calcium nickel indium silicide (Ca₂Ni₄InSi₃) in No. 115, neutral silicon-on-nickel antisite (site 3 of 3), 30-atom host supercell by HSEsol → DOS within ~0.4 eV of EF 0.374 states/eV per atom
niobium boride (Nb₃B₂) in No. 127, zinc-on-niobium substitution (12-fold site), sublattice concentration 1/18 by DFT (PBEsol) → DOS within ~0.4 eV of EF 0.336 states/eV per atom
A15 V₃Co by BEEF-vdW (remark: doubtful: the average over energy may be far from the value at the Fermi level itself, and can even change the other way) → DOS within ~0.4 eV of EF 1.120 states/eV per atom
In3O4 in I41/amd, Zn substituting for In (4-fold site), 1 in 12 by DFT-LDA → DOS within ~0.4 eV of EF 0.134 states/eV per atom
intermetallic BaMgCu₂ in No. 194, manganese-on-copper substitution, sublattice concentration 1/16 by r2SCAN meta-GGA → DOS within ~0.4 eV of EF 0.520 states/eV per atom, spin polarisation of the electronic states near the Fermi level -7.54 %, maximum spin magnetic moment on a single atom 4.283 μB
Sn₄Si₃C in No. 8 by SG4 → DOS within ~0.4 eV of EF 0.151 states/eV per atom
iron nickel phosphide (FeNi₃P₂) in No. 15, neutral nickel monovacancy (6-fold site), 24-atom host supercell by DFT-LDA → DOS within ~0.4 eV of EF 0.504 states/eV per atom
intermetallic Mg₄Rh₂AuCu in No. 166, neutral rhodium-on-copper antisite, 32-atom host supercell by r²SCAN+SOC → DOS within ~0.4 eV of EF 0.311 states/eV per atom
titanium silicide (Ti₂Si₃) in No. 194 by r²SCAN+rVV10 → DOS within ~0.4 eV of EF 0.483 states/eV per atom
ordered Zr₀.₅Ti₀.₅Se₂ in No. 10, scandium-on-titanium substitution, sublattice concentration 1/4 by r²SCAN+D3(BJ) → DOS within ~0.4 eV of EF 0.200 states/eV per atom
CaAg₂TeSe₄ in No. 74, neutral tellurium-on-calcium antisite, 32-atom host supercell by r²SCAN+D3(BJ)-ATM → DOS within ~0.4 eV of EF 0.237 states/eV per atom
intermetallic Ca₃Ag₂Zn in No. 123, zirconium-on-calcium substitution (next to 4 Ag and 4 Zn), sublattice concentration 1/12 by r²SCAN+D3(BJ)-ATM → DOS within ~0.4 eV of EF 0.605 states/eV per atom
TaSn₂S₃Se₃ in No. 156, tellurium-on-selenium substitution (site 1 of 3), sublattice concentration 1/12 by HSE06+D3(BJ) → DOS within ~0.4 eV of EF 0.183 states/eV per atom
intermetallic Mo₃Al₈ in No. 12 by optB88-vdW → DOS within ~0.4 eV of EF 0.194 states/eV per atom
zirconium indium nitride (Zr₄InN₃) in No. 194 by r²SCAN+SOC → DOS within ~0.4 eV of EF 0.271 states/eV per atom
ordered MnAlSi₀.₅Ge₀.₅ in No. 74 by optPBE-vdW → DOS within ~0.4 eV of EF 0.522 states/eV per atom, spin polarisation of the electronic states near the Fermi level -43.47 %, maximum spin magnetic moment on a single atom 1.609 μB
YCu3Al2 in Cmmm, neutral Cu vacancy (8-fold site), 36-atom cell by HISS → DOS within ~0.4 eV of EF 0.317 states/eV per atom
intermetallic ZrNbRu₂ in No. 123, hafnium-on-zirconium substitution, sublattice concentration 1/8 by HSE06 hybrid DFT → DOS within ~0.4 eV of EF 0.611 states/eV per atom
RhSn2 in I4/mcm, Ni substituting for Sn, 1 in 16 by DFT (PBEsol) → DOS within ~0.4 eV of EF 0.483 states/eV per atom
intermetallic Ti₂Ni₃ in No. 12 by TM → DOS within ~0.4 eV of EF 0.865 states/eV per atom
ordered W₀.₅Mo₀.₅P₁.₂₅As₀.₇₅ in No. 8, neutral molybdenum-on-tungsten antisite (next to 3 As and 4 P), 36-atom host supercell by HSE06 hybrid DFT → DOS within ~0.4 eV of EF 0.138 states/eV per atom
intermetallic TiMoCoAl in No. 216 by DFT (PBEsol) → DOS within ~0.4 eV of EF 1.132 states/eV per atom, spin polarisation of the electronic states near the Fermi level 0.37 %, maximum spin magnetic moment on a single atom 1.368 μB, VRH shear modulus G 37.35 GPa, isotropic Young's modulus in the Voigt–Reuss–Hill (VRH) scheme 104.3 GPa, single-crystal elastic constant C11 186.8 GPa
intermetallic TiTaMoRh in No. 216, manganese-on-molybdenum substitution, sublattice concentration 1/8 by r2SCAN meta-GGA → DOS within ~0.4 eV of EF 0.583 states/eV per atom
copper manganese sulfide (CuMn₂S₄) in No. 227, nitrogen-on-sulfur substitution, 12.5% N substitution by DFT (PBEsol) → DOS within ~0.4 eV of EF 0.484 states/eV per atom, spin polarisation of the electronic states near the Fermi level -26.07 %, total magnetic moment per cell 10.44 μB, maximum spin magnetic moment on a single atom 2.377 μB